Computed values

compound	symmetry	case	method	remark	result
spinel In$_{2}$CdSe$_{4}$	Fd$\bar{3}$m	+1.6% uniaxial deformation along [111]	PBE	-	total energy per atom referenced to zero strain 1.378 meV/atom; uniaxial stress (tension positive) 1.081 GPa
ordered In$_{0.5}$Ga$_{0.5}$P$_{0.5}$As$_{0.5}$	R3m	under biaxial strain of -2.4% in the (0001) plane	GFN1-xTB (tight binding)	-	total energy per atom referenced to zero strain 10.58 meV/atom; average in-plane stress (tensile positive) -2.989 GPa
ordered AlAs$_{0.5}$Sb$_{0.5}$	R3m	under +3% shear between [1$\bar{1}$00] and [0001]	LDA	-	total energy per atom referenced to zero strain 2.102 meV/atom; tangential stress 0.870 GPa
ordered Hf$_{0.75}$Ti$_{0.25}$Se$_{2}$	-	two-dimensional (2D) nanosheet, in-plane uniaxial ε = +1%, ⊥ shortest lattice translation	PBE	-	total energy per atom referenced to zero strain 0.815 meV/atom; uniaxial stress as force per unit width (positive for tension) 0.655 N/m
wurtzite GaSb	P63mc	-1.5% uniaxial strain along [0001]	PBEsol	-	total energy per atom referenced to zero strain 2.251 meV/atom; uniaxial stress (tension positive) -1.519 GPa
ordered W$_{0.5}$Mo$_{0.5}$N	R3	(11$\bar{2}$0) in-plane biaxial strain of +2.4%, no out-of-plane cell relaxation	MACE-MPA-0 (machine-learned potential)	-	total energy per atom referenced to zero strain 34.55 meV/atom; average in-plane stress (tensile positive) 21.36 GPa
Al$_{2}$NP	P3m1	under biaxial strain of -0.75% in the (0001) plane	PBEsol	-	total energy per atom referenced to zero strain 1.145 meV/atom; average in-plane stress (tensile positive) -1.591 GPa
Sn$_{2}$Ag$_{3}$Cu$_{3}$	P4mm	(001) in-plane biaxial strain of -4.5%, no out-of-plane cell relaxation	MACE-MPA-0 (machine-learned potential)	-	total energy per atom referenced to zero strain 45.49 meV/atom; average in-plane stress (tensile positive) -10.86 GPa
LaY4N5	R-3m	+2% biaxial strain in the (0001) plane, other dimensions held	PBE	-	total energy per atom referenced to zero strain 13.58 meV/atom; average in-plane stress (tensile positive) 6.732 GPa
In$_{2}$GeSiO$_{7}$	Cm	under +4.5% shear between [001] and [010]	PBEsol	-	total energy per atom referenced to zero strain 5.612 meV/atom; tangential stress 3.218 GPa
NbKO$_{3}$	Amm2	under +2.25% shear between [100] and [010]	PBEsol	-	total energy per atom referenced to zero strain 1.843 meV/atom; tangential stress 2.049 GPa
Ti$_{2}$Sc$_{2}$O$_{7}$	C2/m	(010) in-plane biaxial strain of +1.5%, no out-of-plane cell relaxation	PET-OMat-S (machine-learned potential)	-	total energy per atom referenced to zero strain 6.128 meV/atom; average in-plane stress (tensile positive) 4.710 GPa
2H-SnS$_{2}$	P$\bar{3}$m1	under biaxial strain of +3% in the (0001) plane	PBEsol+D3(BJ)	-	total energy per atom referenced to zero strain 14.72 meV/atom; average in-plane stress (tensile positive) 3.592 GPa
calcite-type ScBO3	R-3c	+2.4% biaxial strain in the (0001) plane	LDA	-	total energy per atom referenced to zero strain 12.54 meV/atom; average in-plane stress (tensile positive) 8.586 GPa
Pd$_{3}$Rb$_{2}$Se$_{4}$	Fddd	under biaxial strain of +1.5% in the (001) plane	MACE-MPA-0+D3(BJ) (machine-learned potential)	-	total energy per atom referenced to zero strain 1.939 meV/atom; average in-plane stress (tensile positive) 0.781 GPa
Nb$_{2}$Cr$_{2}$C$_{3}$Si	P3m1	under biaxial strain of -1% in the (0001) plane	PET-OMat-S (machine-learned potential)	-	total energy per atom referenced to zero strain 2.204 meV/atom; average in-plane stress (tensile positive) -3.159 GPa
gamma-CuBr	-	under biaxial strain of +1% in the (001) plane	GFN1-xTB (tight binding)	-	total energy per atom referenced to zero strain 0.532 meV/atom; average in-plane stress (tensile positive) 0.346 GPa
Tl$_{2}$V$_{3}$Sc$_{3}$C$_{2}$	P$\bar{4}$m2	under biaxial strain of +1% in the (110) plane	r2SCAN	doubtful	total energy per atom referenced to zero strain 2.378 meV/atom; average in-plane stress (tensile positive) 2.450 GPa
HfTa3NbC5	Imm2	-0.75% biaxial strain in the (001) plane	PET-OMat-S (machine-learned potential)	-	total energy per atom referenced to zero strain 2.357 meV/atom; average in-plane stress (tensile positive) -4.415 GPa
ordered K$_{0.5}$Na$_{0.5}$HS	Pm	under biaxial strain of -1% in the (001) plane	PET-OMat-S (machine-learned potential)	-	total energy per atom referenced to zero strain 0.195 meV/atom; average in-plane stress (tensile positive) -0.159 GPa
NaMgAs	P4/nmm	-1.5% biaxial strain in the (001) plane	optB86b-vdW	-	total energy per atom referenced to zero strain 2.859 meV/atom; average in-plane stress (tensile positive) -1.236 GPa
AlFeMnSb	P2$_{1}$	-3% uniaxial deformation along [001]	SevenNet-0 (machine-learned potential)	-	total energy per atom referenced to zero strain 4.747 meV/atom; uniaxial stress (tension positive) -3.511 GPa
Pd$_{5}$PtSi$_{3}$	Amm2	+2.25% strain along the [001] axis, no transverse cell relaxation	SevenNet-0 (machine-learned potential)	-	total energy per atom referenced to zero strain 4.698 meV/atom; uniaxial stress (tension positive) 4.412 GPa
ZnNaP	P4/nmm	+1.5% uniaxial deformation along [001]	PBEsol	-	total energy per atom referenced to zero strain 0.692 meV/atom; uniaxial stress (tension positive) 0.997 GPa
CuPt-type In$_{0.5}$Ga$_{0.5}$As	-	under biaxial strain of +2.4% in the (0001) plane	PET-OMat-S (machine-learned potential)	-	total energy per atom referenced to zero strain 10.54 meV/atom; average in-plane stress (tensile positive) 2.554 GPa
rock-salt InN	Fm$\bar{3}$m	under biaxial strain of +2.4% in the (001) plane	PBEsol	-	total energy per atom referenced to zero strain 11.56 meV/atom; average in-plane stress (tensile positive) 6.051 GPa
Al$_{3}$GaSc$_{2}$N$_{6}$	Cm	-1% uniaxial deformation along [001]	SevenNet-l3i5 (machine-learned potential)	-	total energy per atom referenced to zero strain 0.720 meV/atom; uniaxial stress (tension positive) -1.904 GPa
ordered Hg$_{0.2}$Zn$_{0.8}$S	R3m	+0.5% uniaxial deformation along [1$\bar{1}$00]	Stillinger-Weber (force field)	-	total energy per atom referenced to zero strain 0.111 meV/atom; uniaxial stress (tension positive) 0.343 GPa
Sn2GeSi5	Cm	+1% uniaxial strain along [100]	PBE	-	total energy per atom referenced to zero strain 0.821 meV/atom; uniaxial stress (tension positive) 1.043 GPa
Co3NiSi8	R-3m	-3% uniaxial strain along [1-100], other dimensions held	PET-OMAD-S (machine-learned potential)	-	total energy per atom referenced to zero strain 11.13 meV/atom; uniaxial stress (tension positive) -9.424 GPa
PtSnSe$_{4}$	-	two-dimensional (2D) nanosheet, +3% equibiaxial in-plane strain	PBE	-	total energy per atom referenced to zero strain 18.07 meV/atom; mean in-plane stress (σ$_{xx}$ + σ$_{yy}$)/2 (negative in compression) 2.192 N/m
NiFeMn	Cm	+0.75% uniaxial deformation along [010]	SevenNet-0 (machine-learned potential)	-	total energy per atom referenced to zero strain 0.549 meV/atom; uniaxial stress (tension positive) 2.122 GPa